Relaxed structures from a DFT study of these cases:
- Al on In's site with added F near the interface of amorphous HfO2 on amorphous In2O3
- Al on In's site near the interface of amorphous HfO2 on amorphous In2O3

They can include metastable forms and reference structures, such as a clean host or a free molecule. Learned potentials proposed many of the starting structures, and made any amorphous part.

A periodic cell (AlFHf40In51O158, charge +1), relaxed in r2SCAN:
251
Lattice="11 0 0 0 11 0 0 0 26.2338" pbc="T T T"
O 10.907 9.508 0.031
Hf 7.754 8.145 0.212
Hf 5.667 5.436 0.33
O 9.554 7.157 0.271
O 5.853 9.466 0.28
O 0.012 4.584 0.44
In 1.856 5.688 0.522
O 3.962 6.402 0.532
In 9.864 0.266 0.641
O 1.08 0.845 0.611
O 7.759 0.899 0.745
O 2.745 3.673 1.021
O 2.806 9.652 1.144
In 5.761 0.322 1.407
In 4.337 8.26 1.371
In 0.784 2.93 1.472
O 3.805 1.259 1.635
O 6.564 7.172 1.641
O 8.709 9.371 1.659
In 10.777 8.351 1.905
O 9.921 2.001 1.961
In 7.939 2.874 2.025
O 5.629 4.596 2.137
O 1.528 7.2 2.083
In 2.136 0.149 2.465
O 6.134 1.996 2.635
In 4.239 3.054 2.714
O 1.022 4.724 2.955
O 8.254 4.726 3.149
O 0.248 10.183 3.133
O 1.392 1.949 3.347
O 5.729 10.143 3.281
O 4.335 7.425 3.389
In 7.628 9.169 3.371
In 6.383 6.042 3.468
In 10.2 5.419 3.619
O 9.985 7.51 3.736
In 2.388 6.409 3.791
In 10.303 1.465 4
O 8.229 2.003 4.118
O 3.491 4.46 4.186
O 2.793 10.553 4.496
In 6.415 0.88 4.569
O 7.17 7.604 4.561
O 4.541 2.019 4.725
In 1.556 3.569 4.741
O 10.409 3.478 4.835
In 4.317 9.016 4.834
O 8.048 10.447 4.97
In 0.874 9.64 5.102
In 8.229 3.795 5.21
O 2.286 8.043 5.259
O 6.384 4.978 5.407
O 1.324 5.584 5.582
O 9.276 5.56 5.748
In 8.985 7.603 5.726
O 10.901 0.586 5.79
In 4.712 3.781 5.851
In 3.301 0.856 6.119
O 5.202 10.703 6.208
O 6.818 2.318 6.443
O 1.845 2.412 6.48
O 10.376 8.997 6.486
O 4.659 7.92 6.632
In 9.095 10.818 6.71
O 8.219 2.467 6.995
In 10.817 4.94 7.026
In 2.65 6.764 7.012
In 6.025 6.31 7.202
O 7.574 7.838 7.248
O 4.176 5.233 7.257
Al 0.637 1.348 7.499
O 4.261 2.368 7.469
F 10.499 2.802 7.538
O 1.911 10.927 7.555
In 5.812 9.26 7.907
In 5.919 1.237 7.989
O 1.608 5.018 8.139
O 7.467 10.745 8.114
O 10.126 6.503 8.283
O 10.352 0.222 8.368
In 2.907 3.52 8.569
O 7.27 5.081 8.596
O 1.698 7.703 8.579
In 0.332 9.241 8.578
O 4.67 10.834 9.043
In 8.292 7.09 9.116
O 5.909 7.558 9.134
O 1.47 2.026 9.235
In 8.566 3.346 9.246
In 2.639 0.259 9.625
O 6.542 2.311 9.673
O 10.354 4.266 9.738
In 0.704 6.025 9.715
O 9.537 8.865 9.679
In 8.633 10.776 9.992
O 4 4.161 10.175
In 5.995 4.442 10.198
O 1.312 9.927 10.452
O 9.267 1.76 10.585
O 6.665 9.944 10.829
In 5.545 0.722 10.945
In 0.274 2.845 10.96
O 7.918 7.253 11.182
In 5.658 7.955 11.182
O 3.569 1.099 11.334
O 7.814 4.222 11.262
O 3.531 7.384 11.26
O 1.582 4.7 11.42
O 0.417 7.122 11.435
O 5.709 5.856 11.747
In 9.662 8.247 11.822
In 3.607 5.38 11.945
In 1.964 8.559 11.887
O 9.023 10.268 12.061
In 8.245 2.559 12.406
O 6.723 1.137 12.542
O 0.928 1.603 12.659
In 7.662 5.798 12.745
O 10.198 3.659 12.783
In 0.197 5.479 12.937
In 2.999 2.223 13.024
O 4.409 3.691 13.098
O 5.817 8.656 13.19
In 10.513 0.003 13.272
O 0.186 9.033 13.28
In 7.207 10.212 13.26
O 9.479 6.764 13.406
O 3.111 9.073 13.548
O 9.261 1.567 13.989
O 7.188 3.518 14.129
O 1.566 3.955 14.169
O 3.96 6.08 14.153
O 3.645 1.02 14.589
Hf 0.098 2.661 14.569
O 6.698 6.041 14.572
O 0.775 6.453 14.708
Hf 4.512 8.091 14.718
O 8.72 9.276 14.692
Hf 5.37 4.342 14.787
In 2.244 10.438 14.826
O 0.505 0.567 15.086
Hf 10.433 8.036 15.123
O 6.895 0.366 15.155
Hf 2.409 5.525 15.513
Hf 7.924 2.232 15.582
O 9.679 3.672 15.604
O 1.188 8.842 15.714
O 3.566 3.872 15.908
O 6.149 8.436 15.853
O 3.854 9.766 16.08
Hf 4.923 0.636 16.186
O 5.889 2.63 16.227
O 9.24 6.558 16.263
O 3.323 7.193 16.324
Hf 7.148 6.857 16.433
Hf 8.086 10.106 16.492
O 9.136 0.873 16.573
O 0.88 2.461 16.574
O 5.69 5.379 16.694
O 10.06 9.432 16.903
Hf 9.402 4.757 17.268
Hf 0.078 0.782 17.389
O 8.036 3.259 17.433
O 1.716 5.075 17.36
Hf 2.268 8.546 17.379
O 6.245 10.739 17.481
O 3.666 1.196 17.62
Hf 2.558 3.142 17.635
O 7.849 8.394 17.752
O 1.531 10.445 17.853
Hf 6.238 4.01 17.984
O 0.657 7.511 18.13
O 7.654 5.634 18.229
O 4.389 3.482 18.536
O 10.598 4.467 18.788
Hf 9.917 8.642 18.8
O 8.48 10.405 18.821
O 1.494 1.696 18.938
O 10.082 1.569 19.038
Hf 6.575 9.69 19.121
O 3.165 9.06 19.196
Hf 2.923 0.175 19.359
Hf 1.202 5.845 19.364
O 5.844 7.851 19.358
O 2.124 3.912 19.633
O 3.147 6.279 19.57
O 9.071 7.202 19.898
O 4.962 10.73 19.906
Hf 0.238 2.944 20.129
O 6.143 4.476 20.069
Hf 7.158 6.409 20.197
O 10.51 9.908 20.243
Hf 8.947 0.61 20.434
Hf 4.093 3.696 20.51
Hf 4.035 7.685 20.493
O 7.212 1.808 20.601
O 0.525 7.425 20.656
O 3.686 1.724 20.763
O 7.186 10.253 21.067
O 0.287 4.921 21.191
O 1.942 10.772 21.21
O 9.589 2.498 21.347
O 8.432 5.147 21.295
Hf 5.617 0.795 21.514
O 5.495 6.66 21.493
Hf 0.864 9.11 21.72
Hf 7.456 3.5 21.836
Hf 9.913 6.542 21.835
O 1.1 2.479 21.997
O 3.201 4.726 21.99
O 7.817 7.604 21.996
O 2.809 8.085 22.038
O 5.377 2.87 22.146
O 9.341 0.13 22.382
O 10.036 8.533 22.64
O 4.279 10.953 22.745
Hf 2.475 1.072 22.83
Hf 8.065 9.562 22.885
Hf 1.33 4.454 23.02
O 6.472 4.79 23.212
O 0.681 6.473 23.214
Hf 10.247 1.798 23.288
Hf 6.486 6.813 23.363
O 8.22 2.79 23.525
O 6.816 0.328 23.557
Hf 4.454 4.394 23.616
O 6.181 8.843 23.648
O 0.825 0.61 23.835
O 3.011 2.819 23.829
O 1.185 9.052 23.818
O 9.252 6.287 23.903
O 4.564 6.44 23.94
O 10.772 3.666 24.017
Hf 2.648 7.318 23.988
O 2.509 5.232 24.526
Hf 5.053 10.316 24.54
Hf 10.503 7.877 24.68
O 8.619 9.022 24.803
O 3.153 0.423 24.889
O 3.558 8.904 24.931
O 9.386 1.155 25.04
Hf 7.446 1.766 25.096
In 9.434 4.761 25.339
O 6.909 6.577 25.407
O 5.003 3.87 25.512
O 5.5 1.125 25.613
O 1.321 7.402 25.615
Hf 1.815 10.066 25.571
In 3.557 2.234 25.896
O 7.826 3.659 26.214

A periodic cell (AlFHf40In51O158, charge +1), relaxed in r2SCAN:
251
Lattice="11 0 0 0 11 0 0 0 26.2338" pbc="T T T"
Hf 7.73 8.221 0.208
O 5.821 9.584 0.241
Hf 5.474 5.596 0.294
O 9.513 7.23 0.287
O 10.937 4.57 0.404
In 1.739 5.686 0.55
In 9.802 0.3 0.624
O 1.058 0.871 0.617
O 3.783 6.562 0.563
O 7.698 0.982 0.716
O 2.627 3.716 1.061
O 2.698 9.638 1.189
In 5.732 0.455 1.382
In 4.364 8.402 1.397
In 0.663 2.913 1.528
O 3.747 1.312 1.611
O 6.446 7.347 1.617
O 8.685 9.524 1.56
In 10.755 8.469 1.88
O 9.857 1.936 1.989
In 7.941 2.983 1.99
O 5.479 4.803 2.106
O 1.162 6.949 2.275
In 2.114 0.196 2.514
O 6.063 2.198 2.556
In 4.135 3.2 2.664
O 0.611 4.449 3.033
O 8.166 4.861 3.083
O 0.324 10.106 3.183
O 5.821 10.309 3.229
In 6.369 6.211 3.421
O 4.283 7.61 3.403
In 7.729 9.327 3.357
O 1.238 1.893 3.465
In 10.09 5.68 3.457
O 9.606 7.731 3.562
In 2.427 6.532 3.87
O 8.211 2.195 4.009
In 10.163 1.451 4.12
O 3.321 4.598 4.151
In 6.362 1.123 4.465
O 2.861 10.558 4.503
O 4.265 2.173 4.56
O 6.965 7.872 4.591
In 1.414 3.591 4.795
O 8.326 10.678 4.821
In 4.519 9.165 4.889
In 0.989 9.678 5.175
In 8.102 3.913 5.261
O 6.291 5.25 5.333
O 10.259 3.371 5.362
O 2.364 8.061 5.384
O 1.15 5.65 5.511
O 9.247 5.722 5.505
In 8.888 7.706 5.642
In 4.73 3.857 5.761
O 10.926 0.534 5.86
O 6.613 2.606 6.043
O 5.311 10.992 6.038
In 3.304 0.958 6.068
O 10.466 8.874 6.474
O 1.759 2.426 6.564
In 9.184 10.614 6.71
O 4.792 8.298 6.778
In 10.592 4.854 6.939
In 2.431 6.648 6.997
In 5.906 6.552 7.031
O 4.112 5.377 7.117
O 7.664 8.058 7.288
O 4.266 2.466 7.399
Al 0.622 1.266 7.541
O 1.959 10.895 7.511
In 6.072 1.423 7.661
O 8.18 4.173 7.716
F 10.261 2.489 7.811
O 7.61 10.947 8.049
O 1.46 4.9 8.055
In 6.004 9.351 8.189
O 7.244 5.156 8.32
O 10.083 6.342 8.334
O 10.428 0.032 8.429
In 2.842 3.474 8.496
In 0.422 9.144 8.617
O 1.703 7.563 8.675
O 4.756 0.016 8.829
In 8.32 7.111 9.09
O 6.026 7.309 9.106
O 1.509 1.943 9.286
In 8.823 3.134 9.442
In 2.74 0.206 9.541
O 6.677 2.308 9.508
In 0.688 5.893 9.731
O 9.631 8.756 9.732
O 10.485 4.172 10.01
In 8.768 10.681 9.984
O 4.039 4.114 10.068
In 6.047 4.346 10.084
O 6.66 9.759 10.328
O 1.461 9.854 10.417
In 5.697 0.658 10.676
O 9.405 1.584 10.742
In 0.459 2.729 11.107
In 5.723 7.793 11.143
O 7.848 4.1 11.205
O 7.953 7.142 11.184
O 3.737 0.932 11.261
O 3.615 7.305 11.28
O 1.687 4.616 11.506
O 0.479 7.028 11.465
O 5.772 5.697 11.709
In 3.669 5.279 11.911
In 9.698 8.133 11.853
In 2.021 8.48 11.858
O 8.916 10.11 12.087
O 6.765 0.977 12.373
In 8.271 2.46 12.443
In 7.714 5.671 12.735
O 1.113 1.584 12.79
In 3.193 2.023 12.924
O 10.224 3.575 12.853
In 0.251 5.407 12.983
O 4.431 3.613 13.111
O 5.814 8.628 13.086
O 0.205 8.948 13.302
O 9.503 6.663 13.431
In 7.153 10.159 13.357
O 3.119 9.01 13.552
In 10.255 10.755 13.587
O 9.263 1.505 14.037
O 7.194 3.399 14.114
O 4.015 6.025 14.165
O 1.501 4.026 14.288
O 3.712 0.929 14.59
Hf 0.163 2.599 14.568
O 6.747 5.937 14.564
Hf 4.517 8.041 14.696
O 8.818 9.333 14.696
Hf 5.387 4.279 14.796
O 0.821 6.464 14.752
In 2.248 10.402 14.793
O 6.907 0.328 15.165
O 0.503 0.5 15.15
Hf 10.491 7.951 15.187
Hf 2.446 5.487 15.533
Hf 7.957 2.191 15.64
O 9.682 3.579 15.649
O 6.227 8.412 15.722
O 1.208 8.844 15.75
O 3.593 3.822 15.921
O 3.863 9.729 16.098
Hf 4.928 0.598 16.223
O 5.914 2.592 16.253
O 9.231 6.5 16.268
O 3.371 7.184 16.317
Hf 7.155 6.811 16.429
Hf 8.094 10.044 16.55
O 9.153 0.8 16.608
O 0.926 2.426 16.585
O 5.7 5.344 16.697
O 10.035 9.288 16.941
Hf 9.402 4.707 17.282
Hf 0.115 0.775 17.421
O 1.773 5.055 17.387
Hf 2.328 8.543 17.388
O 8.039 3.212 17.49
O 6.26 10.704 17.496
O 3.66 1.161 17.635
Hf 2.58 3.117 17.658
O 7.759 8.343 17.756
O 1.516 10.405 17.917
Hf 6.244 3.987 18.01
O 0.713 7.478 18.122
O 7.655 5.604 18.244
O 4.405 3.444 18.563
O 10.622 4.46 18.782
O 8.497 10.341 18.83
Hf 10.006 8.609 18.877
O 10.082 1.57 19.036
O 1.498 1.681 18.959
Hf 6.571 9.661 19.149
O 3.179 9.034 19.234
Hf 2.926 0.154 19.401
Hf 1.225 5.833 19.369
O 5.817 7.839 19.42
O 3.168 6.248 19.615
O 2.132 3.896 19.651
O 9.06 7.197 19.905
O 4.965 10.733 19.912
Hf 0.24 2.941 20.138
O 6.133 4.485 20.086
Hf 7.145 6.408 20.215
O 10.529 9.935 20.277
Hf 8.938 0.61 20.424
Hf 4.086 3.698 20.534
O 7.201 1.815 20.591
O 0.496 7.465 20.626
Hf 4.027 7.66 20.561
O 3.672 1.724 20.784
O 7.184 10.261 21.058
O 0.292 4.946 21.185
O 1.944 10.76 21.234
O 9.583 2.502 21.332
O 8.422 5.156 21.316
Hf 5.616 0.797 21.533
O 5.486 6.636 21.553
Hf 7.443 3.503 21.834
Hf 9.898 6.557 21.847
Hf 0.866 9.112 21.764
O 1.095 2.49 21.996
O 3.202 4.742 22.012
O 7.801 7.621 21.987
O 2.787 8.053 22.097
O 5.369 2.874 22.159
O 9.316 0.144 22.37
O 10.02 8.55 22.646
O 4.25 10.954 22.734
Hf 2.468 1.089 22.839
Hf 8.038 9.58 22.88
Hf 1.319 4.476 23.024
O 6.468 4.781 23.248
O 0.63 6.486 23.236
Hf 10.23 1.801 23.281
Hf 6.526 6.809 23.402
O 6.78 0.341 23.512
O 8.224 2.8 23.502
Hf 4.447 4.408 23.639
O 6.16 8.845 23.648
O 0.809 0.611 23.825
O 2.979 2.847 23.842
O 9.17 6.323 23.897
O 1.17 9.049 23.856
O 10.749 3.68 23.984
O 4.592 6.434 24.061
Hf 2.638 7.335 24.073
O 2.477 5.256 24.536
Hf 5.036 10.348 24.539
Hf 10.468 7.908 24.697
O 8.591 9.055 24.788
O 3.131 0.452 24.885
O 9.351 1.152 25.011
O 3.535 8.943 24.963
Hf 7.414 1.812 25.087
In 9.392 4.761 25.286
O 5.457 1.203 25.55
O 6.891 6.612 25.45
O 4.907 3.936 25.568
Hf 1.789 10.118 25.594
O 1.262 7.406 25.666
In 3.477 2.274 25.91
O 7.836 3.647 26.158
O 10.876 9.553 26.227

A periodic cell (AlFHf40In51O158, charge +1), relaxed in r2SCAN:
251
Lattice="11 0 0 0 11 0 0 0 26.2338" pbc="T T T"
O 10.866 9.476 0.017
O 9.557 7.092 0.229
Hf 7.73 8.102 0.213
Hf 5.855 5.323 0.308
O 5.854 9.396 0.271
O 0.063 4.567 0.449
In 1.928 5.625 0.455
O 1.036 0.81 0.588
O 4.092 6.242 0.563
In 9.805 0.238 0.67
O 7.691 0.943 0.785
O 2.747 3.622 1.031
O 2.74 9.64 1.11
In 4.227 8.206 1.2
In 5.732 0.276 1.425
In 0.74 2.881 1.462
O 3.789 1.226 1.619
O 6.707 6.998 1.642
O 8.71 9.324 1.632
O 9.855 1.997 1.946
In 10.792 8.224 1.883
O 5.933 4.356 2.032
O 1.579 7.091 2.015
In 7.861 2.865 2.149
In 2.12 0.097 2.473
In 4.272 3.087 2.658
O 6.065 1.874 2.799
O 1.081 4.582 3.047
O 0.264 10.03 3.106
O 4.341 7.577 3.239
O 5.783 10.08 3.236
O 1.224 1.807 3.289
In 7.586 8.965 3.296
O 8.292 4.557 3.398
In 6.13 5.938 3.519
In 2.471 6.327 3.716
O 10.037 7.338 3.725
In 10.228 5.223 3.799
O 4.106 4.931 3.915
In 10.291 1.376 4.029
O 8.327 1.863 4.201
In 6.559 0.683 4.528
O 7.139 7.463 4.538
O 2.74 10.546 4.542
O 3.597 2.428 4.609
In 1.672 3.326 4.716
In 4.294 9.035 4.759
O 8.13 10.202 4.927
O 10.52 3.363 5.076
In 0.869 9.518 5.072
O 2.285 7.938 5.177
In 8.096 3.639 5.457
O 6.445 5.087 5.537
O 1.639 5.327 5.578
In 8.967 7.481 5.647
O 6.209 2.373 5.659
O 10.896 0.461 5.837
In 4.705 3.858 5.766
O 9.452 5.499 5.969
O 5.166 10.696 6.031
In 3.321 0.883 6.171
O 10.427 8.827 6.509
O 4.669 7.978 6.588
O 1.758 2.386 6.673
In 9.118 10.574 6.697
In 2.724 6.697 6.911
In 0.038 4.539 6.956
In 6.042 6.415 7.166
O 8.123 2.723 7.349
O 4.232 5.241 7.304
O 7.678 7.882 7.258
Al 0.606 1.223 7.514
O 4.297 2.37 7.45
O 1.913 10.882 7.62
In 6.29 1.676 7.667
In 5.75 9.461 7.824
F 10.561 2.618 7.853
O 7.473 10.865 8.029
O 1.655 5.03 8.23
O 10.338 0.113 8.402
O 1.718 7.712 8.4
In 2.934 3.462 8.562
In 0.403 9.25 8.586
O 7.167 5.309 8.688
O 4.729 10.995 8.91
O 10.153 4.713 8.992
O 5.87 7.795 9.109
In 8.48 3.469 9.218
In 8.192 7.187 9.189
O 10.109 6.144 9.294
O 1.545 2.001 9.428
In 2.732 0.216 9.626
O 6.487 2.482 9.636
O 9.567 8.828 9.656
In 1.35 6.253 9.893
In 8.727 10.849 9.935
In 5.921 4.555 10.2
O 3.945 4.115 10.257
O 1.404 9.855 10.431
O 9.349 1.958 10.539
In 5.637 0.846 10.712
O 6.75 10.063 10.802
In 0.363 2.764 11.043
O 3.135 7.144 11.068
In 5.696 8.071 11.138
O 7.802 4.373 11.264
O 7.822 7.409 11.265
O 3.688 0.889 11.375
O 1.471 4.646 11.384
O 0.407 7.149 11.538
O 5.606 5.988 11.738
In 9.661 8.289 11.809
In 3.563 5.32 12.038
In 1.918 8.589 11.992
O 9.084 10.358 11.991
O 6.721 1.282 12.429
In 8.255 2.681 12.379
O 10.208 3.67 12.709
O 1.039 1.649 12.779
In 7.561 5.913 12.783
In 3.126 2.086 12.943
In 0.133 5.519 12.953
O 4.394 3.668 13.14
O 5.762 8.753 13.123
In 7.143 10.342 13.115
O 0.174 9.052 13.335
O 9.412 6.808 13.423
O 3.133 9.023 13.577
In 10.25 10.887 13.61
O 9.244 1.664 13.984
O 3.886 6.095 14.132
O 7.188 3.632 14.16
O 1.484 4.109 14.194
Hf 0.152 2.683 14.545
O 3.643 0.998 14.608
O 6.506 6.177 14.576
O 8.762 9.466 14.579
Hf 4.573 8.087 14.734
Hf 5.332 4.364 14.831
O 0.712 6.5 14.757
In 2.24 10.433 14.822
O 6.867 0.412 15.107
Hf 10.418 8.041 15.14
O 0.502 0.579 15.155
Hf 2.365 5.565 15.523
Hf 7.921 2.264 15.571
O 9.69 3.687 15.591
O 1.182 8.869 15.727
O 6.268 8.54 15.79
O 3.535 3.909 15.914
O 3.877 9.764 16.075
Hf 4.917 0.65 16.195
O 5.875 2.654 16.226
O 9.143 6.553 16.229
O 3.352 7.221 16.323
O 9.122 0.861 16.542
Hf 7.118 6.881 16.487
Hf 8.028 10.107 16.458
O 0.896 2.508 16.559
O 5.684 5.378 16.727
O 9.969 9.326 16.839
Hf 9.393 4.76 17.252
Hf 0.082 0.845 17.392
O 8.039 3.261 17.43
O 1.701 5.107 17.372
Hf 2.26 8.558 17.383
O 6.248 10.776 17.48
O 3.641 1.204 17.617
Hf 2.551 3.178 17.648
O 7.796 8.405 17.772
O 1.469 10.453 17.87
Hf 6.243 4.003 18.01
O 0.636 7.526 18.111
O 7.648 5.634 18.245
O 4.387 3.481 18.541
O 10.585 4.482 18.777
Hf 9.897 8.658 18.798
O 8.485 10.416 18.795
O 1.474 1.729 18.927
O 10.057 1.604 19.033
Hf 6.569 9.711 19.127
O 3.154 9.101 19.178
O 5.826 7.873 19.34
Hf 2.908 0.198 19.364
Hf 1.184 5.864 19.362
O 3.117 6.333 19.535
O 2.119 3.937 19.636
O 9.051 7.229 19.889
O 4.953 10.74 19.915
Hf 0.217 2.966 20.138
O 6.132 4.476 20.078
Hf 7.145 6.422 20.201
O 10.486 9.928 20.242
Hf 8.939 0.616 20.432
Hf 4.086 3.686 20.521
Hf 4.02 7.718 20.474
O 7.197 1.813 20.592
O 0.501 7.443 20.636
O 3.661 1.726 20.768
O 7.193 10.257 21.055
O 0.267 4.926 21.184
O 1.909 10.791 21.197
O 8.424 5.152 21.275
O 9.57 2.504 21.356
Hf 5.619 0.793 21.542
O 5.468 6.676 21.459
Hf 0.842 9.123 21.71
Hf 7.446 3.506 21.833
Hf 9.901 6.546 21.835
O 1.081 2.49 21.992
O 3.187 4.724 21.982
O 7.802 7.602 21.993
O 2.792 8.12 22.013
O 5.364 2.863 22.149
O 9.321 0.138 22.385
O 10.023 8.539 22.631
O 4.245 10.94 22.733
Hf 2.445 1.073 22.829
Hf 8.053 9.569 22.893
Hf 1.313 4.446 23.015
O 6.445 4.808 23.177
O 0.708 6.481 23.173
Hf 10.202 1.808 23.314
Hf 6.434 6.834 23.335
O 6.775 0.343 23.531
O 8.184 2.783 23.524
Hf 4.437 4.395 23.619
O 6.151 8.859 23.61
O 0.789 0.625 23.84
O 2.99 2.817 23.824
O 1.177 9.066 23.804
O 9.298 6.275 23.88
O 4.523 6.453 23.894
O 10.756 3.674 24.026
Hf 2.622 7.327 23.955
O 2.507 5.222 24.521
Hf 5.027 10.311 24.525
Hf 10.495 7.88 24.67
O 8.595 8.996 24.792
O 3.127 0.412 24.865
O 3.546 8.877 24.965
O 9.323 1.148 25.06
Hf 7.405 1.815 25.133
O 6.929 6.57 25.339
In 9.463 4.813 25.395
O 5.043 3.803 25.469
O 5.483 1.076 25.618
O 1.318 7.375 25.592
Hf 1.754 10.09 25.567
In 3.555 2.204 25.889
O 7.81 3.719 26.213

A periodic cell (AlFHf40In51O158, charge -1), relaxed in r2SCAN:
251
Lattice="11 0 0 0 11 0 0 0 26.2338" pbc="T T T"
O 9.543 7.122 0.243
Hf 7.706 8.12 0.24
Hf 5.855 5.337 0.285
O 5.821 9.418 0.29
O 0.044 4.547 0.404
In 1.909 5.594 0.454
O 4.08 6.244 0.518
O 1.004 0.84 0.578
In 9.77 0.251 0.702
O 7.634 1.006 0.814
O 2.722 3.623 1.015
In 4.15 8.211 1.147
O 2.702 9.682 1.088
In 5.699 0.3 1.475
In 0.693 2.886 1.508
O 3.76 1.25 1.622
O 6.697 6.963 1.591
O 8.678 9.404 1.593
In 10.841 8.217 1.842
O 9.81 1.987 1.972
O 5.918 4.357 1.986
O 1.648 7.087 1.986
In 7.811 2.928 2.138
In 2.095 0.137 2.474
In 4.225 3.148 2.65
O 6 1.926 2.843
O 1.012 4.516 2.96
O 0.32 9.978 3.038
O 4.369 7.652 3.19
O 1.163 1.792 3.346
O 8.249 4.678 3.294
O 5.83 10.152 3.299
In 7.692 9.119 3.353
In 6.173 6.018 3.488
In 10.244 5.273 3.738
In 2.548 6.391 3.706
O 10.071 7.401 3.657
O 4.161 4.998 3.85
In 10.193 1.433 4.106
O 8.252 2.06 4.161
O 7.221 7.556 4.495
O 2.793 10.563 4.503
In 6.563 0.836 4.577
O 3.577 2.527 4.602
In 4.36 9.093 4.734
In 1.571 3.365 4.785
O 8.245 10.451 4.855
In 0.909 9.502 5.008
O 10.47 3.36 5.117
O 2.382 7.981 5.23
O 1.576 5.415 5.333
In 8.006 3.829 5.39
O 6.343 5.259 5.554
O 9.37 5.532 5.686
In 9.014 7.494 5.667
O 10.832 0.347 5.777
O 6.316 2.539 5.838
In 4.659 3.957 5.755
In 3.3 0.922 6.131
O 5.23 10.937 6.057
O 10.588 8.726 6.45
O 4.893 8.207 6.532
O 1.706 2.216 6.584
In 9.068 10.314 6.764
In 2.315 6.587 6.899
In 10.43 4.462 7.17
O 4.009 5.36 7.227
O 7.891 8.414 7.225
Al 0.545 1.039 7.344
In 5.803 6.487 7.269
O 4.21 2.516 7.402
O 8.555 3.402 7.366
O 1.926 10.816 7.623
In 6.105 1.662 7.7
In 5.901 9.564 7.808
F 10.703 2.405 8.033
O 1.354 4.85 7.99
O 7.508 0.071 8.061
O 9.966 6.31 8.326
O 10.342 10.963 8.343
In 2.819 3.521 8.562
O 7.056 5.442 8.615
O 1.687 7.527 8.601
In 0.444 9.149 8.608
O 4.771 0.119 8.84
In 8.24 7.229 9.055
O 5.975 7.872 9.052
In 8.639 3.361 9.396
In 2.752 0.222 9.623
O 6.565 2.492 9.559
O 1.78 2.057 9.655
In 0.606 5.939 9.664
O 9.588 8.848 9.732
O 10.415 4.217 9.985
In 8.719 10.784 9.993
O 3.999 4.206 10.132
In 5.987 4.547 10.144
O 1.417 9.864 10.41
In 5.664 0.86 10.683
O 9.294 1.717 10.664
O 6.699 10.036 10.788
In 0.389 2.75 11.078
In 5.665 8.012 11.137
O 7.873 7.316 11.192
O 7.801 4.258 11.266
O 3.572 7.418 11.266
O 3.755 0.743 11.426
O 0.409 7.095 11.396
O 1.643 4.713 11.464
O 5.697 5.9 11.749
In 9.664 8.241 11.807
In 3.61 5.388 11.915
In 1.955 8.528 11.886
O 8.935 10.235 12.158
O 6.645 1.299 12.44
In 8.282 2.596 12.427
In 7.64 5.842 12.721
O 1.096 1.657 12.819
O 10.215 3.615 12.828
In 3.172 2.063 12.894
In 0.223 5.436 12.883
O 4.377 3.687 13.107
In 7.006 10.36 13.114
O 5.79 8.697 13.178
O 0.174 8.99 13.262
O 9.499 6.73 13.401
O 3.062 9.016 13.591
In 10.165 10.755 13.733
O 9.233 1.585 14.029
O 7.174 3.549 14.129
O 4.012 6.069 14.185
O 1.47 4.067 14.287
O 3.661 0.985 14.602
Hf 0.152 2.63 14.566
O 6.739 6.067 14.579
O 0.9 6.523 14.569
Hf 4.504 8.089 14.727
Hf 5.359 4.362 14.773
O 8.899 9.305 14.85
In 2.203 10.439 14.791
O 6.896 0.354 15.121
Hf 10.484 7.865 15.051
O 0.474 0.534 15.171
Hf 2.421 5.51 15.505
Hf 7.909 2.272 15.588
O 9.663 3.655 15.619
O 1.078 8.872 15.749
O 3.57 3.871 15.921
O 6.136 8.434 15.874
O 3.81 9.77 16.088
Hf 4.907 0.64 16.192
O 5.874 2.633 16.229
O 9.28 6.54 16.251
O 3.295 7.223 16.313
Hf 7.163 6.88 16.433
O 9.094 0.951 16.594
O 0.885 2.447 16.585
Hf 8.115 10.164 16.573
O 5.683 5.407 16.68
O 10.132 9.773 17.195
Hf 9.391 4.735 17.26
O 1.687 5.088 17.347
Hf 0.047 0.74 17.443
Hf 2.258 8.583 17.357
O 8 3.276 17.457
O 6.221 10.723 17.472
O 3.668 1.221 17.634
Hf 2.526 3.136 17.628
O 7.953 8.413 17.724
O 1.6 10.482 17.858
Hf 6.204 4.035 17.976
O 0.632 7.523 18.103
O 7.64 5.659 18.221
O 4.365 3.502 18.539
O 10.578 4.464 18.785
Hf 9.962 8.656 18.866
O 8.363 10.468 18.89
O 1.467 1.693 18.97
O 10.044 1.578 19.075
O 3.176 9.068 19.18
Hf 6.517 9.718 19.151
Hf 1.176 5.848 19.334
O 5.842 7.852 19.318
Hf 2.913 0.19 19.366
O 2.095 3.919 19.619
O 3.114 6.286 19.552
O 9.027 7.219 19.922
O 4.941 10.768 19.923
Hf 0.209 2.949 20.138
O 6.128 4.479 20.064
Hf 7.143 6.413 20.186
O 10.474 9.956 20.29
Hf 8.898 0.637 20.47
Hf 4.069 3.694 20.509
Hf 4.007 7.689 20.469
O 7.172 1.825 20.629
O 0.469 7.475 20.596
O 3.648 1.739 20.791
O 7.119 10.26 21.115
O 0.262 4.94 21.171
O 1.913 10.775 21.209
O 8.413 5.157 21.294
O 9.552 2.52 21.379
O 5.465 6.673 21.448
Hf 5.597 0.804 21.57
Hf 0.843 9.12 21.728
Hf 7.428 3.52 21.849
Hf 9.888 6.555 21.832
O 1.068 2.492 21.991
O 3.168 4.729 21.97
O 7.785 7.618 22.014
O 2.784 8.108 22.008
O 5.346 2.886 22.162
O 9.28 0.151 22.42
O 10.012 8.55 22.637
O 4.225 10.939 22.746
Hf 2.431 1.081 22.825
Hf 8.025 9.574 22.911
Hf 1.3 4.454 22.997
O 0.715 6.502 23.136
O 6.432 4.826 23.186
Hf 10.172 1.816 23.336
Hf 6.408 6.853 23.332
O 8.159 2.79 23.537
O 6.743 0.362 23.568
Hf 4.42 4.401 23.609
O 6.12 8.873 23.627
O 0.769 0.631 23.842
O 2.97 2.826 23.814
O 1.172 9.071 23.812
O 9.309 6.287 23.884
O 4.496 6.463 23.875
O 10.733 3.689 23.999
Hf 2.596 7.327 23.966
O 2.488 5.223 24.508
Hf 5.006 10.322 24.553
Hf 10.47 7.899 24.677
O 8.569 9.003 24.8
O 3.109 0.433 24.857
O 3.519 8.88 24.984
O 9.289 1.165 25.088
Hf 7.364 1.834 25.152
O 6.928 6.597 25.314
O 5.033 3.797 25.445
In 9.444 4.821 25.382
O 5.45 1.083 25.642
O 1.274 7.344 25.59
Hf 1.718 10.139 25.563
In 3.537 2.219 25.889
O 7.782 3.753 26.186
O 10.845 9.495 26.227
